{"compound": "Mn(SeO₃)₂", "space_group": "P2₁/c, #14", "method": "HSE06 hybrid DFT", "theoretical least direct gap [eV]": 3.50}
{"compound": "α-Hf2O(PO4)2", "space_group": "C2/m", "method": "HSE06 hybrid DFT", "theoretical least direct gap [eV]": 6.97}
{"compound": "Li₂BaTe₂", "space_group": "P3̄m1, #164", "method": "HSE06 hybrid DFT", "theoretical least direct gap [eV]": 3.33, "theoretical band gap with spin-orbit coupling [eV]": 2.56}
{"compound": "Y₃WO₇", "space_group": "C222₁, #20", "method": "HSE06 hybrid DFT", "theoretical least direct gap [eV]": 1.38}
{"compound": "Sr₃Ga₂O₆", "space_group": "I4/mmm, #139", "method": "HSE06 hybrid DFT", "theoretical least direct gap [eV]": 3.59, "density [g/cm³]": 5.54, "energy above competing phases [meV/atom]": 40}
{"compound": "La₄O₄S₃", "space_group": "Amm2, #38", "method": "HSE06 hybrid DFT", "theoretical least direct gap [eV]": 3.43, "density [g/cm³]": 5.42, "energy above competing phases [meV/atom]": 5}
{"compound": "Ge₂TeSe₂", "space_group": "Cc, #9", "method": "HSE06 hybrid DFT", "theoretical least direct gap [eV]": 1.78}
{"compound": "TlLaI", "space_group": "R3̄m, #166", "method": "HSE06+D3", "theoretical least direct gap [eV]": 1.35, "density [g/cm³]": 7.44, "energy above competing phases [meV/atom]": 33}